Simulation summary

cesium–rhenium neutral-atom pair in isolation, lowest state found, impact parameter b = 0, vs. Ecm
functional: scalar-relativistic ωB97M-V
remark: not checked against measurements
r_min(E = 300 eV): 1.019 Å
r_min(E = 1000 eV): 0.762 Å
r_min(E = 3000 eV): 0.561 Å